crystal, method, remark, result
"I4/mmm In(110)/I-42d MgSiAs2(101) interface, coincidence cell 2", r2SCAN+rVV10, this method failed a lab check: work of separation, work per unit area to separate the interface into two free surfaces 0.982 J m-2
"P63/mmc Os(0001)/Pnma NiSi(111) interface, coincidence cell 2", r2SCAN+rVV10, -, work per unit area to separate the interface into two free surfaces 4.87 J m-2; minimum interfacial distance 2.31 Å; contact potential difference 0.495 eV
Pnma YF3(101)/R-3m CdCl2(0001) interface, r2SCAN+rVV10, -, work per unit area to separate the interface into two free surfaces 0.249 J m-2; minimum interfacial distance 2.89 Å; interface dipole 0.297 eV
Pna21 BeSiN2(010) on R-3m B(01-12), r2SCAN+rVV10, -, work per unit area to separate the interface into two free surfaces 4.47 J m-2; minimum interfacial distance 1.59 Å; interface dipole -1.22 eV